First-principles data

CaZnW2O8 (I-4)
functional: AM05
mean electronic relative permittivity: 4.482
long-wavelength refractive index (mean over directions): 2.117
birefringence (extraordinary less ordinary index): 0.001

AgNi2AlO4 (I-42m)
functional: HLE16
magnetic moment: 0.5 μB per atom

Y3RhGa3Si2 (P-62m)
functional: DFT-r2SCAN
formation energy: -0.9 eV per atom

Ga4Al2P5Sb (P3m1)
functional: DFT (LDA)
remark: doubtful: it includes the strain energy of another functional's geometry
formation energy: -0.3 eV per atom

NbTiPtSe6 (P3m1)
functional: HSE06+D3(BJ)
formation energy: -0.9 eV per atom

CoB (Pnma)
functional: HISS
lowest optical phonon at the zone centre (negative if imaginary): 198.6 cm⁻¹

Mg2ZnO3 (C2/m)
functional: optB88-vdW
remark: doubtful: it includes the strain energy of another functional's geometry
formation energy: -2.6 eV per atom

NaMoGa2F6 (Fm-3m)
functional: MVS
largest spin moment on one atom: 2.583 μB